{"formula": "Ba4BiAs3O10", "sg": "No. 1", "xc": "PBEsol", "static relative permittivity": 18}
{"formula": "ordered In0.4Ga0.4Al0.2P", "sg": "No. 44", "xc": "PBEsol", "remark": "doubtful", "static relative permittivity": 13}
{"formula": "Rb2NaInCl4", "sg": "No. 10", "xc": "PET-MAD-S 1.6 (machine-learned potential)", "volume [Å3/atom]": 31}
{"formula": "Al7As2Sb5", "sg": "No. 160", "xc": "r2SCAN", "volume [Å3/atom]": 28}
{"formula": "MoPt", "sg": "Pmma", "case": "-2.4% biaxial strain in the (010) plane, other dimensions held", "xc": "SevenNet-l3i5 (machine-learned potential)", "strain energy [meV/atom]": 37.42, "average in-plane stress (tensile positive) [GPa]": -17.45}
{"formula": "ordered AlAs0.8Sb0.2", "sg": "No. 119", "xc": "HSE06", "calculated band gap [eV]": 1.8}
{"formula": "Ba6SeSTe4", "sg": "No. 12", "xc": "PBEsol", "wavenumber of the lowest-lying optical phonon at the Brillouin zone centre (negative if imaginary) [cm^-1]": 45.09, "average ε∞": 6.018, "long-wavelength refractive index n∞ averaged over polarisation directions": 2.453}
{"formula": "ordered Ga0.25Sc0.25In0.5N", "sg": "No. 8", "case": "(100)-plane biaxial strain: +2%", "xc": "r2SCAN", "strain energy [meV/atom]": 12.25, "average in-plane stress (tensile positive) [GPa]": 8.186}